First-principles data

According to HSE06, the Si_Hf-Al_Hf complex in ferroelectric orthorhombic HfO2 has a metastable ε(-/2-) − Ev of 5.40 eV, a metastable Ec − ε(-/2-) of 0.69 eV, a metastable ε(2-/3-) − Ev of 4.97 eV and a metastable Ec − ε(2-/3-) of 1.12 eV.